Calculated properties

We ran PET-OMAD-S (machine-learned potential) on wurtzite HgTe [P63mc] (on the lattice of CdTe) and found that its bulk modulus B is 41 GPa. In the lab, unstrained HgTe (F-43m) shows a bulk modulus of 43.7 GPa (single crystal, 290 K, from measured single-crystal stiffnesses).
When GeSi2O6 [C2] (on the lattice of SnSi2O6) is calculated with PBE, the bulk modulus B is 26 GPa.
When InGaS2 [R3m] is calculated with LDA, the bulk modulus B is 37 GPa.
We ran PET-MAD-S 1.6+D3(BJ) (machine-learned potential) on marcasite-type RuP2 [Pnnm] and found that its bulk modulus B is 148 GPa.
When Mg2Si [Fm-3m] is calculated with LDA, the bulk modulus B is 59 GPa. As measured, it has a bulk modulus of 57 GPa.
We ran PET-OMat-S (machine-learned potential) on Fe [Fm-3m] and found that its bulk modulus B is 107 GPa. Experimentally, Fe (bcc, Im-3m) has a bulk modulus of 169.8 GPa.
We ran PET-OMAD-S (machine-learned potential) on Ta2PSbS2 [Cm] and found that its bulk modulus B is 90 GPa.
We ran PET-OMat-S (machine-learned potential) on In2AlP2As [P3m1] and found that its bulk modulus B is 60 GPa.
We ran MACE-MPA-0+D3(BJ) (machine-learned potential) on Cu2CdSnO4 [C2/m] and found that its bulk modulus B is 100 GPa.
We ran MACE-MPA-0+D3(BJ) (machine-learned potential) on ScB2AlN4 [P-42m] and found that its bulk modulus B is 239 GPa.
When Cd2Zn2S3Se [P3m1] is calculated with SevenNet-l3i5 (machine-learned potential), the bulk modulus B is 56 GPa.
When Ta2CSi [Pmm2] is calculated with PET-MAD-S 1.6 (machine-learned potential), the bulk modulus B is 206 GPa.